formula; space group; functional; result; observed
TbNaSe2; No. 166; r2SCAN+rVV10; "hole effective mass in the ab plane 0.59 m0; c-axis hole effective mass 2.3 m0"; -
C10H14ClN5O4; No. 11; r2SCAN+rVV10; "m_h* (9° from a*) 9.0 m0; m_h* (9° from c) 18 m0"; -
BaSrCdSb2; Cmc21; r2SCAN+rVV10; "c-axis hole effective mass 0.27 m0; hole effective mass along the a axis 0.46 m0; effective hole mass parallel to b 0.97 m0"; -
Sc3PrS6; No. 11; r2SCAN; "hole mass along an axis tilted 5° from [10−1] 0.34 m0; effective hole mass parallel to b 1.1 m0; hole mass along an axis tilted 7° from [101] 1.6 m0"; -
ZnSrPoO; No. 186; r2SCAN; "hole effective mass in the ab plane 0.43 m0; c-axis hole effective mass 6.0 m0"; -
AgLi3H4; No. 31; r2SCAN; "c-axis hole effective mass 0.44 m0; effective hole mass parallel to b 1.4 m0; hole effective mass along the a axis 3.5 m0"; -
USm2Ca3P6; No. 12; r2SCAN; "m_h* (8° from a*) 0.67 m0; effective hole mass parallel to b 1.3 m0; m_h* (8° from c) 1.8 m0"; -
FeNbO4; C2/m; r2SCAN+U; "c-axis hole effective mass 3.8 m0; effective hole mass parallel to b 4.2 m0; m_h* normal to the bc plane 19 m0"; -
Na2MgHf2S6; C2/m; r2SCAN; "effective hole mass parallel to b 0.54 m0; hole effective mass along the a axis 0.55 m0; out-of-plane hole effective mass (⊥ ab) 14 m0"; -
monoclinic RbH2PO4; P21/m; r2SCAN; "effective hole mass parallel to b 2.5 m0; hole band mass in a direction inclined at 14° to [100] 9.6 m0; hole effective mass at 14° from the c* axis 17 m0"; -
SiS2; No. 33; r2SCAN; "c-axis hole effective mass 0.95 m0; effective hole mass parallel to b 2.6 m0; hole effective mass along the a axis 4.5 m0"; -
CsRbI2; P4/mmm; r2SCAN+rVV10; "hole effective mass in the ab plane 0.94 m0; c-axis hole effective mass 1.4 m0"; -
RbLuSe2O8; No. 147; r2SCAN; "hole effective mass in the ab plane 10 m0; c-axis hole effective mass 4.8 m0"; -
Bi2PbSe4; No. 166; r2SCAN+rVV10; "hole effective mass in the ab plane 0.30 m0; c-axis hole effective mass 0.80 m0"; -
InScBi2O6; No. 146; r2SCAN; "hole effective mass in the ab plane 3.6 m0; c-axis hole effective mass 3.1 m0"; -
Ca(SCN)2·2H2O; No. 62; r2SCAN+rVV10; "effective hole mass parallel to b 0.78 m0; hole effective mass along the a axis 21 m0; c-axis hole effective mass 46 m0"; -
TaPbRbO4; No. 11; r2SCAN; "hole band mass in a direction inclined at 5° to [100] 1.8 m0; hole effective mass at 5° from the c* axis 10 m0; effective hole mass parallel to b 12 m0"; -
CuSeO3; No. 11; r2SCAN+rVV10; "effective hole mass parallel to b 3.1 m0; hole effective mass along the a axis 5.9 m0"; -
K2Tl4O7; P-31m; r2SCAN; "hole effective mass in the ab plane 2.8 m0; c-axis hole effective mass 3.5 m0"; -
C10H13BrO4S; No. 2; r2SCAN+rVV10; "hole mass along an axis tilted 10° from [111] 5.4 m0; hole band mass in a direction inclined at 5° to [100] 15 m0; hole mass along an axis tilted 9° from [01−1] 40 m0"; -
Sc3MnRb3S8; No. 166; r2SCAN+rVV10; "hole effective mass in the ab plane 0.54 m0; c-axis hole effective mass 12 m0"; -
NbOF3; No. 19; r2SCAN; "effective hole mass parallel to b 0.94 m0; c-axis hole effective mass 14 m0; hole effective mass along the a axis 48 m0"; -
TiRbF4; No. 127; r2SCAN+U; hole effective mass in the ab plane 16 m0; -
AlCoRbCl6; No. 5; r2SCAN+U+rVV10; "effective hole mass parallel to b 4.1 m0; hole effective mass along the a axis 7.4 m0"; -
La8Si5ON14; No. 2; r2SCAN; "m_h* (3° from a*) 0.57 m0; hole mass m_h at 3° off the b-axis 3.4 m0"; -
PaGaTl2F8; No. 119; r2SCAN; "hole effective mass in the ab plane 2.9 m0; c-axis hole effective mass 1.8 m0"; -
SnNSe; No. 14; r2SCAN+rVV10; "effective hole mass parallel to b 0.12 m0; c-axis hole effective mass 0.14 m0; m_h* normal to the bc plane 34 m0"; -
2H-InAs; -; r2SCAN+rVV10; "hole effective mass in the ab plane 0.57 m0; c-axis hole effective mass 0.84 m0"; InAs (F-43m): hole mass = 0.4 m_e, hole mass = 0.4 m_e (single value)
Rb2OsF6; I4/mmm; r2SCAN; hole effective mass in the ab plane 12 m0; -
C36H26S4; No. 2; r2SCAN+rVV10; "hole band mass in a direction inclined at 6° to [100] 1.6 m0; m_h* (6° from c) 14 m0; hole effective mass at 6° from the normal to the ac plane 21 m0"; -
C9H4Cl6O4; P21; r2SCAN+rVV10; "effective hole mass parallel to b 12 m0; hole effective mass along the a axis 31 m0"; -
α-As2Te3; No. 12; r2SCAN+rVV10; "effective hole mass parallel to b 0.17 m0; hole effective mass at 8° from the c* axis 0.32 m0; hole band mass in a direction inclined at 8° to [100] 2.1 m0"; hole mass = 0.5 m_e